Q: What does DFT (r2SCAN) give for dissolved K in niobium (Im-3m, No. 229) (remark: this method missed its lab check on differences between solutes)?
A: The equilibrium activation energy of diffusion by vacancies, from its most stable site is 2.66 eV.

Task: estimate the ωB97X-D3(BJ) result for gaseous SbCl3(NMe3) (name: trichloro(trimethylamine)antimony).
Answer: largest Cl-Sb-N angle 172 degrees

Q: What does r²SCAN+rVV10 give for a single Cl atom on suspended graphene containing a hexavacancy (one C6 ring removed) (remark: barely checked against measurements; a lower site may be missing)?
A: The binding energy (at its deepest site, against the free atom, positive if bound) is 4.08 eV, the energy relative to ½ Cl2 (at its deepest site) is -2.79 eV and the energy relative to an adatom on the pristine sheet (at its deepest site) is -3.20 eV.

Q: What does DFT (r2SCAN) give for an O atom (bonded to 2 In, 1 Ga and 1 Zn; 3.93 Å from the defect) at interstitial H (charge +1; as a hydroxyl; nearest metals In at 2.6 Å, In at 2.6 Å, Zn at 2.7 Å, In at 2.8 Å and In at 3.3 Å) in amorphous indium gallium zinc oxide with an atomic ratio of In:Ga:Zn = 10:1:1 (remark: not checked against measurements; a learned potential made the glass; without the cell's charged background, about 0.2 eV higher per unit of positive charge; with the core hole its sign may differ)?
A: The initial-state O 1s binding-energy shift (relative to its element's mean in the defect-free film) is -0.21 eV and the initial-state O 1s binding-energy shift (relative to the same atom without the defect) is 0.06 eV.

Task: estimate the HSE06 at r²SCAN's lattice result for Si on Hf's site next to Si on Hf's site in monoclinic HfO2 (P21/c) (charge +1, C1 symmetry).
Answer: mean distance from Si to 3 O neighbours (for the defect's Si with the shorter distance to its nearest O, 96-site cell, one k-point) 1.655 Å and mean distance from Si to 4 O neighbours (for the defect's Si with the longer distance to its nearest O, 96-site cell, one k-point) 1.738 Å

Q: What does RPBE//rev-vdW-DF2 give for CH$_{3}$NHCCH* dissociating to CH$_{3}$NCCH* + H* on Al/Cu-terminated θ-CuAl$_{2}$(101) (remark: the surface itself rearranges)?
A: The activation barrier from the adsorbed reactant is 1.58 eV and the energy of the transition state relative to the gas-phase reactant is -0.28 eV.

Task: estimate the hybrid DFT (HSE06) result for polar orthorhombic (Pca21) ZrO2 with V on 3.12% of the cation sites and N on 1.56% of the anion sites (stress-free, one quasi-random Zr31VO63N cell, single domain, axis 1 the long one and 3 along the polarization as counted from fluorite) (remark: not checked against measurements).
Answer: piezoelectric constant d31 -6.1 pm/V, piezoelectric constant d32 -2.6 pm/V, piezoelectric constant d15 -5.8 pm/V and piezoelectric constant d24 7.5 pm/V

Q: What does r²SCAN on r²SCAN+rVV10 geometries give for reacted AlMe3 (split into C2H6Al (on Ga and O) and CH3 (on Ga)) on bare (010) β-Ga$_{2}$O$_{3}$ (coverage 0.73 per nm²) (remark: the surface is metastable, as it has a lower form; other products may be lower)?
A: The shift of the vacuum level by the adsorbate (relative to the adsorbate-free surface) is -0.50 eV.

Task: estimate the hybrid DFT (HSE06) result for interstitial W in ordered AlSb$_{0.5}$As$_{0.5}$ (P-4m2, No. 115) (an ordered alloy) (remark: a lower state may be missing; a further charge may be stable; a charge may not be stable; this method missed its lab check).
Answer: highest stable charge 2 e

Q: What does optB88-vdW//rev-vdW-DF2 give for the reaction 12 CoSi2(s) + Co(Me-amd)2(g) → Si3N4(s) + 13 CoSi(s) + 8 SiC(s) + 9 H2(g) (Me-amd: N,N'-dimethylacetamidinate) (remark: this method missed its lab check, putting depositions too far uphill)?
A: The reaction free energy with each gas at 1 bar (200 °C) is -16.46 eV, the reaction free energy with each gas at 1 bar (300 °C) is -17.11 eV and the reaction free energy with each gas at 1 bar (400 °C) is -17.75 eV.

Task: estimate the LAK ΔSCF on r²SCAN geometries result for a Zn atom (neighbours O at 1.95, 1.96 and 2.00 Å; H at 1.66 Å; nearest metal Zn at 2.76 Å; 1.66 Å from the defect) at an O vacancy holding one H (charge +1; as H on metal; the missing O was bonded to 1 Ga and 3 Zn; nearest metals Zn at 1.8 Å, Zn at 2.0 Å, Zn at 2.3 Å, Ga at 2.9 Å and Zn at 3.4 Å) in amorphous indium gallium zinc oxide with an atomic ratio of In:Ga:Zn = 2:1:3 (remark: not checked against measurements; a learned potential made the glass; without the cell's charged background, about 0.2 eV higher per unit of positive charge).
Answer: core-level Zn 2p binding-energy shift (relative to its element's mean in the defect-free film) -0.28 eV

Q: What does r²SCAN-D4/SMD//B3LYP-D4 give for aqueous Si–O hydrolysis (cluster: SiF$_{3}$-OSiF$_{3}$, model for: SiO$_{2}$, reagent: H2O, assisting species: H$_{3}$PO$_{4}$) (3 further explicit waters, etchant at 1 mol/L, associative path) (remark: this method missed its lab check; the change with temperature is unreliable)?
A: The log10 of the Eyring rate per bond in s⁻¹ (80 °C, 1 mol/L of etchant) is 6.9 and the log10 of the Eyring rate per bond in s⁻¹ (160 °C, 1 mol/L of etchant) is 6.2.

Q: What does r²SCAN+rVV10 give for a single Zr adatom at a close-packed step of Ag(100) (remark: this method missed its lab check on barriers; the adatom is metastable, as it's lower once it enters or rearranges the surface; functionals disagree on its spin)?
A: The hopping barrier on the upper terrace is 0.568 eV, the hopping barrier along the step's foot is 0.316 eV, the barrier for descending the step by a hop, from its upper edge is 1.070 eV, the Ehrlich-Schwoebel barrier by a hop (descent saddle less terrace saddle) is 0.635 eV, the barrier for descending the step by exchange, from its upper edge is 0.209 eV and the Ehrlich-Schwoebel barrier by exchange (descent saddle less terrace saddle) is -0.226 eV.

Task: estimate the HSE06 ΔSCF on r²SCAN+rVV10 geometries result for a C atom (bonded to 3 C and Ru; one of 2 alike) of intact adsorbed Ru(EtCp)2 on clean Cu$_{2}$O(111) (coverage 0.81 per nm²) (remark: not checked against measurements; another termination may be more stable; the surface is metastable, as it has a lower form; less sure, as electrons probably drifted into a level that the hole pulls down).
Answer: core-level C 1s binding-energy shift (relative to C bonded to 3 C and Ru in gaseous Ru(EtCp)2) 0.33 eV

Q: What does PBEsol + defect scattering theory give for an added Si atom in trinickel silicide (Pm-3m, No. 221) (having taken the site of one Ni, which it pushed off) (remark: not checked against measurements; less reliable, as a host atom has left its site)?
A: The residual resistivity in the dilute limit is 124 μΩ cm per at.%.

Q: What does HSE06 on r²SCAN geometries give for an O atom (bonded to 1 In, 1 Ga and 1 Zn; 1.85 Å from the defect) at interstitial H (charge +1; as a hydroxyl; nearest metals Ga at 2.6 Å, In at 2.7 Å, In at 2.8 Å, In at 2.9 Å and Zn at 3.3 Å) in amorphous indium gallium zinc oxide with an atomic ratio of In:Ga:Zn = 5:1:6 (remark: such values missed their lab check; a learned potential made the glass)?
A: The quadrupole coupling C_Q of ¹⁷O is 3.46 MHz.